DFT results

formula; symmetry; system; functional; remark; result
S2Te2WZr; No. 156; pressure: 2 GPa; HSE06; -; electronic DOS in a window of about ±0.2 eV centered on the Fermi energy 0.194 states/eV per atom
Al3BN4; P-43m; at 6 GPa; PBEsol; -; volume 9.0 A^3/atom
Br2FLa; No. 194; +0.75% uniaxial deformation along [11-20]; PBEsol+D3(BJ); doubtful: it relaxed to a cell whose proportions differ from the given one's by over 8%; computed bandgap 3.38 eV
Al4InN2P3; No. 160; -; PET-OMAD-S (machine-learned potential); -; lowest Γ-point phonon frequency excluding acoustic modes (imaginary reported as negative) 53.78 cm-1